When GeSiO4 in Imm2 is calculated with HSE06@PBE, the theoretical E_gap is 6.16 eV.

We ran r2SCAN meta-GGA on Ga3AlSe6 in Cm and found that its theoretical E_gap is 1.05 eV.

We ran HSE06@PBE on ZrO2 in P42/nmc (-1.5% biaxial strain in the (100) plane) and found that its theoretical E_gap is 5.98 eV. Measurements on unstrained ZrO2 (tetragonal, P42/nmc) find a band gap of 5.8 eV.

We ran GW (G0W0 from PBE) on LiNO3 in R-3c and found that its theoretical E_gap is 6.75 eV.

When La2SSe2 in P-6m2 is calculated with HSE06@PBE, the theoretical E_gap is 1.99 eV.

When infinite-layer CaCuO2 is calculated with vdW-DF-cx, the theoretical E_gap is 0.00 eV. Experimentally, it has a band gap of 1.5 eV.

We ran DFT-LDA on As4CsFe4Rb in Cmmm (-3.6% biaxial strain in (100), no Poisson relaxation) and found that its theoretical E_gap is 0.00 eV.

When SeTeW in R3m is calculated with PBE+D3(BJ), the theoretical E_gap is 0.72 eV.